DFT results

r2SCAN + spin-orbit coupling run on SrGa2P2 in P63/mmc finished: valence spin splitting = 0.00 meV, valence spin splitting coefficient α = 0.00 eV Å, conduction spin splitting = 0.00 meV, conduction spin splitting coefficient α = 0.00 eV Å